Computed values

Ga$_3$BNSb$_3$ (Amm2, No. 38) by PBEsol -> B$_0$ 73 GPa
MgPbSSe (P$\bar{6}$m2, No. 187) by LDA -> E$_f$ -0.92 eV atom⁻¹
La6SbPSe4 (C2/m) by r2SCAN (remark: without LO-TO splitting) -> ω$_{max}$(Γ) 237 1/cm
AuGeAs$_2$ (C2/m, No. 12), ε$_{biax}$ = +0.75% in the (010) plane by r2SCAN -> N(E) within ~0.2 eV of E$_F$ 0.328 states/eV per atom, mean Fermi velocity ⟨v$_F$⟩ 9.176 10⁵ m/s, E$_{strained}$ − E$_{unstrained}$ 0.944 meV/atom, average in-plane stress (tensile positive) 1.024 GPa
Ba$_3$SrHf$_2$SeS$_7$ (P1, No. 1) by MACE-MPA-0 (machine-learned potential) -> cell volume per atom 31.4 A^3/atom
bismuth niobate (C2/c, No. 15), ε$_{biax}$ = -1% in the (001) plane by r2SCAN -> E$_{strained}$ − E$_{unstrained}$ 1.374 meV/atom, average in-plane stress (tensile positive) -1.710 GPa
LaIrCu (P$\bar{6}$m2, No. 187) by PBEsol -> cell volume per atom 20.4 A^3/atom
In$_2$Al$_2$P$_3$As (R3m, No. 160), in the In$_2$Ga$_2$P$_3$As lattice by r2SCAN -> lowest q = 0 optical phonon frequency ν$_{opt}$ (minus sign if imaginary) 42.12 1/cm